Simulation summary

compound; symmetry; system; functional; remark; ΔH_f [eV/atom]
Pb₅SnSeS₅; Pm; -; HSE06 hybrid DFT; -; -0.52
ordered Sn₀.₆Ge₀.₄Se₂; C2/m; 2D form, 1 layer; r2SCAN meta-GGA; doubtful: it includes the strain energy of another functional's geometry; -0.29
HfZrSn2S8; P2/m; -; BEEF-vdW; -; -0.98
HfPd₈Al₂ intermetallic; Immm; -; vdW-DF-cx; doubtful: it includes the strain energy of another functional's geometry; -0.72